the study of adsorption in the RPA (on RPBE's orbitals and structures) predicts that a (0001)-oriented surface of TiPt6Sn [No. 166] (sites: 2) has a RPA site-preference energy of CO (top minus best other site) of -0.17 eV.
HSE06 predicts that Cs2RbTeF [No. 74] has a calculated E_g^dir of 2.92 eV and a calculated SOC-corrected band gap of 2.68 eV.
r2SCAN predicts that ordered Hf0.5ZrTi0.5Si3Se [No. 51] has a net magnetic moment μ of 0.0 μ_B/atom.
r2SCAN+U predicts that Sr5V3O13 [P-6] (no spin) has a ΔE_f of -3.0 eV/atom.
r2SCAN gives Zr3C2Sb2 [No. 166] a mean atomic volume of 20 A^3/atom.
r2SCAN+rVV10 gives HgCd2TeSe2 [No. 36] a compression modulus of 50 GPa.
r2SCAN gives Ta3CdP2S2 [P-6m2] a net magnetic moment μ of 0.0 μ_B/atom.
HSE06 gives SnMo2O8 [No. 163] a calculated energy band gap of 5.1 eV.
HSE06 (on a learned potential's structures, which DFT didn't relax again where its forces were small, with any size correction from that potential's own relaxations, and in HSEsol's lattice) gives SrBe3O4 [No. 190] (ion: Cu, by: interstitial, directions: 1) a HSE06 migration barrier of interstitial Cu along the lowest-energy path of 1.45 eV.
r2SCAN+rVV10 predicts that Pt3CuAg2 [No. 164] has a ΔE_f of -0.1 eV/atom.
r2SCAN predicts that Ca2CO4 [No. 62] has an E_ST(h⁺) of 0.93 eV and a STH level depth of 2.69 eV.
r2SCAN gives Lu7Pt16Cu8Be [Cm] a net magnetic moment μ of 0.0 μ_B/atom.
r2SCAN predicts that a neutral missing nitrogen atom in Hf13Ta2WC9N7 [No. 123] (N-rich conditions) has an E_f of 0.9 eV.
r2SCAN gives Be3In2Si6O18 [No. 192] (remark: with most of the surface rearranged) an area-averaged γ of the equilibrium crystal shape (ECS) of 1.69 J/m2, an ECS flatness of 1, a particle elongation (Gibbs–Wulff construction) of 1.05 and a formation energy E_f of 5 nm NPs of -2.648 eV/atom.
Experimentally, HfN (Fm-3m) has a work function of 3.7 eV. r2SCAN+rVV10 predicts that the (100) surface of rock-salt HfN [Fm-3m] has a workfunction of 2.2 eV.
r2SCAN predicts that Ba2LaSc4In3O2 [No. 139] has a calculated energy band gap of 0.0 eV.